HP2-silicon disulfide, As-for-Si substitution, site 4e at 0.2 0.13 0.66 / r2SCAN with HSE06 band edges / photoluminescence linewidth at room temperature for recombination of a valence-band hole with the defect in charge state -1: 0.42 eV
indium phosphide, Sn-for-P substitution / r2SCAN+rVV10 with HSE06 band edges / spectral width of the emission at room temperature (e⁻ capture, initial q = 0): 0.27 eV
PdTiO4 (space group I41md), Ni-for-Ti substitution / r2SCAN with HSE06 band edges (remark: further charges may be stable) / photoluminescence linewidth at room temperature for recombination of a valence-band hole with the defect in charge state -1: 0.37 eV
Mg3SeS2 (space group Immm), Mg vacancy, site 2a at 0 0 0 / r2SCAN with HSE06 band edges (remark: further charges may be stable) / spectral width of the emission at room temperature (e⁻ capture, initial q = -1): 0.46 eV
SrLaAgSe2S (space group Cmcm), vacant Ag site / r2SCAN+rVV10 with HSE06 band edges / spectral width of the emission at room temperature (e⁻ capture, initial q = 0): 0.46 eV
strontium thioaluminate (space group Fddd), vacant Al site, site 32h at 0.08 0.3 0.25 / r2SCAN with HSE06 band edges (remark: further charges may be stable) / spectral width of the emission at room temperature (e⁻ capture, initial q = -2): 0.51 eV
stannite copper zinc germanium selenide (space group I-42m), Sb-for-Ge substitution / r2SCAN with HSE06 band edges / photoluminescence linewidth at room temperature for recombination of a valence-band hole with the defect in charge state 0: 0.24 eV
disilicon dinitride oxide (space group Cmc21), interstitial Cr atom / HSE06 (remark: further charges may be stable) / spectral width of the emission at room temperature (e⁻ capture, initial q = +2): 0.79 eV
2H-tin disulfide (space group P-3m1), vacant Sn site / r2SCAN+rVV10 with HSE06 band edges / photoluminescence linewidth at room temperature for recombination of a valence-band hole with the defect in charge state +1: 0.41 eV
Rb2AgAs3Se6 (space group P21/c), F-for-Se substitution, site 4e at 0.09 0.24 0.05 / r2SCAN+rVV10 with HSE06 band edges / spectral width of the emission at room temperature (e⁻ capture, initial q = 0): 0.41 eV
zinc oxysulfate (space group P21/m), Li-for-Zn substitution, site 2e at 0.37 0.25 0.26 / r2SCAN with HSE06 band edges (remark: further charges may be stable) / spectral width of the emission at room temperature (e⁻ capture, initial q = 0): 0.74 eV
Al5As3S3 (space group Pmm2), S-on-Al antisite defect, site 1a at 0 0 0 / r2SCAN with HSE06 band edges / photoluminescence linewidth at room temperature for recombination of a valence-band hole with the defect in charge state -1: 0.28 eV
Ga2TeSe2 (space group I41md), N-for-Te substitution / r2SCAN+rVV10 with HSE06 band edges / spectral width of the emission at room temperature (e⁻ capture, initial q = 0): 0.36 eV
ZnTe (space group F-43m), Ti on Zn's site / r2SCAN+rVV10 with HSE06 band edges / spectral width of the emission at room temperature (e⁻ capture, initial q = +1): 0.21 eV
wolframite-type indium vanadate (space group P2/c), In-on-vanadium antisite defect / r2SCAN with HSE06 band edges (remark: further charges may be stable) / spectral width of the emission at room temperature (e⁻ capture, initial q = -1): 0.50 eV
wurtzite-derived Mg2SbN3, C-for-N substitution, site 4a at 0 0.35 0.88 / r2SCAN with HSE06 band edges (remark: further charges may be stable) / photoluminescence linewidth at room temperature for recombination of a valence-band hole with the defect in charge state -1: 0.42 eV